First-principles data

DFT (PBEsol) predicts that fluorine at an interstitial site neighboring a substitutional carbon dopant in diamond-cubic Ge (at the measured lattice, charge +1, Cs symmetry, local vibrational mode: the 2nd highest of 4) has a harmonic vibrational frequency (64-site supercell, single k-point) of 534 cm⁻¹.

rev-vdW-DF2 gives the band of the symmetric Ge-H stretch of GeH3 bonded to Ge (one mode per cell) at the reacting site after the step Ge2H6(g) → Ge2H5* + H* (at the two atoms of one dimer (bare Si and bare Ge)) on Si(001)-2×1 with all other surface sites capped by H (slab model with a cell area of 2.4 nm²) (remark: the product may have lower forms) a harmonic frequency ω of 2040 cm⁻¹.